First-principles data

Crystal  Space group  Functional  Result
orthorhombic Mn₃V₆Ti₂Hf  Immm  r²SCAN  ρ 7.574 g/cc; average distance from each atom to its closest neighbor 2.501 Å; a 4.207 Å; b lattice parameter 8.710 Å; unit cell dimension c 8.912 Å; mean bond length at the Ti site for 14-fold coordination 2.769 Å
Sc3Ru3Ge2Si  P-62m  MACE-MPA-0 (machine-learned potential)  formation energy from the elements -0.89 eV per atom